DFT results

DFT-PBEsol predicts that Ga2Al3Sb5 in Imm2 has an aggregate shear-wave velocity V<sub>S</sub> of 2.504 km s⁻¹ and a θ<sub>D</sub> from the mean sound velocity of 269.7 K.